DFT results

Formula  Space group  System  Theory  Magnetic moment [μB/atom]  experimental value
monoclinic HfMnSe4  C2/m, No. 12  -  r²SCAN  0.51  -
monoclinic RuFeP2  P21/m, No. 11  -0.5% biaxial strain in the (001) plane  PBEsol  0.06  -
tetragonal BaEu4Y4  I4/mmm, No. 139  -  LDA  3.28  -
orthorhombic MgVO3  Cmcm, No. 63  +2.4% biaxial strain in the (100) plane  r²SCAN  0.20  -
tetragonal Nb2MnCu9  P4/mmm, No. 123  on the lattice of Nb2MnPt9  HSE06  0.86  -
trigonal RbFeGaF6  P312, No. 149  +1.2% shear strain between [0001] and [1-100]  r²SCAN  0.44  -
trigonal Na2MnF6  P-31m, No. 162  spins ferromagnetic  r2SCANh  0.33  -
B2 TiAu  Pm-3m  at 5 GPa  HSEsol  0.67  -
tetragonal Fe2CoAlC  P4/mmm, No. 123  -  HSE06  1.19  -
CuAu-type NiPt  -  +3% shear strain between [001] and [100]  LDA (VWN)  0.44  unstrained NiPt (disordered, Fm-3m): saturation moment per atom 0.25 μB (disordered, vibrating sample magnetometer)
cubic Ba2RuFeO6  Fm-3m, No. 225  +1.5% uniaxial strain along [111], other dimensions held  HSE06  0.80  -
orthorhombic Co5CuTi6  Cmmm, No. 65  +2% biaxial strain in the (100) plane, other dimensions held  r²SCAN  0.30  -